Calculated properties

According to DFT (r2SCAN), K2Ag3BH4 in P3 has a calculated density of 3.57 g/cc, a formation energy with respect to competing phases of 40 meV/atom, an E_coh of 2.82 eV/atom and a DOS at the Fermi level of 0.15 per eV per atom.